First-principles data

B2 MgTl; PBE; formation energy -0.04 eV/atom [experiment: formation enthalpy = -12 kcal/mol (298 K)]
zinc thallium scandium oxide (ZnTlScO4) (space group R3m); PW91; formation energy -2.04 eV/atom